Q: What does PBE give for La2CuHfS6 (Fm-3m, no. 225) (remark: doubtful: it includes the strain energy of another functional's geometry)?
A: The ΔHf is -1.29 eV per atom.

Q: What does PET-MAD-S 1.6 (machine-learned potential) give for VW2MoSi8 (P2/m, no. 10)?
A: The ΔHf is -0.38 eV per atom.